compound & space group & system & method & mean distance to the nearest neighbour [Å] & distance between the film's outermost nuclei [Å] & shortest distance between two atoms [Å] \\
\hline
PoSc & P6₃/mmc & (112̄0) surface, 8.0 Å film & r2SCAN & 2.909 & 6.661 & 2.835 \\
YMnSiN & P4/nmm & (100) surface, 7.2 Å film & PBEsol & 2.033 & 5.824 & 1.748 \\
Ge₃O₄ & Pbam & (010) surface, 16.7 Å film & HSE06 & 1.907 & 15.25 & 1.796 \\
RhAu8 & I4/mmm & (001) surface, 6.1 Å film & r2SCAN & 2.828 & 4.194 & 2.813 \\
V3W2Mo3 & Immm & (010) surface, 10.9 Å film & r2SCAN & 2.626 & 8.714 & 2.576 \\
Cl₂Cs₂F₄Se & I4/m & (101) surface, 11.6 Å film & PBEsol & 2.267 & 8.871 & 1.894 \\
GeTiV & Pnma & (001) surface, 4.0 Å film & r2SCAN & 2.534 & 2.662 & 2.451 \\
As₂MnSc₆ & P6̄2m & (101̄0) surface, 18.7 Å film & r2SCAN & 2.734 & 17.19 & 2.597 \\
Ti2GeSi3 & Pmm2 & (110) surface, 6.7 Å film & r2SCAN & 2.544 & 4.710 & 2.454 \\
Ga₃Ir₂NiTi₃ & P6̄2m & (101̄0) surface, 18.4 Å film & r2SCAN & 2.534 & 16.60 & 2.420 \\
Ru3Co2Cu & Amm2 & (010) surface, 5.2 Å film & PBEsol & 2.429 & 3.912 & 2.372 \\
Sc3Pd2Cu & P-3m1 & (10-10) surface, 4.0 Å film & r2SCAN & 2.610 & 2.727 & 2.530 \\
Cu₅Ge & C2/m & (100) surface, 7.6 Å film & r2SCAN & 2.432 & 6.096 & 2.409 \\
BaMgSnAs2 & Cmc21 & (100) surface, 6.8 Å film & PBEsol & 2.714 & 5.111 & 2.532 \\
tetragonal AuBr₃Cs perovskite & I4/mmm & (100) surface, 11.5 Å film & r2SCAN & 2.732 & 11.23 & 2.413 \\
Au5Zn4Al & P4/mmm & (110) surface, 6.7 Å film & r2SCAN & 2.680 & 5.099 & 2.648 \\